compound	space group	case	theory	remark	lowest principal value of the migration dipole tensor, P_saddle − ⟨P_ground⟩ with the ground state averaged over its orientations (positive when it dilates the lattice) [eV]	middle principal value of the elastic dipole difference between the transition state and the orientational average of the ground state, positive for expansion [eV]	highest principal value of the activation elastic dipole tensor (saddle point minus orientation-averaged ground state, positive for expansion) [eV]
Mo	Im-3m	Ti migration by the vacancy mechanism, path: the lowest for long-range travel, on Mo's site, paired with a vacancy of Mo	DFT-r2SCAN	a rival form or path lies close; the same calculation in PBEsol missed its lab check	-4.0	3.3	3.4
zinc-blende GaAs	F-43m	Mg migration by the interstitial mechanism, path: the lowest for long-range travel, charge +2	DFT-PBEsol	a rival form or path lies close; the same calculation in r2SCAN missed its lab check	-1.7	3.1	3.1
α-Al2O3	R-3c	Si migration by the interstitial mechanism, path: the lowest for long-range travel, charge +4	DFT-r2SCAN	depends on the cell's size; a rival form or path lies close; not checked against measurements	1.2	9.4	17.3
Ir	-	V_Ir-mediated Co_Ir diffusion, path: the lowest for long-range travel	DFT-PBEsol	this method missed its lab check	-0.9	3.2	14.6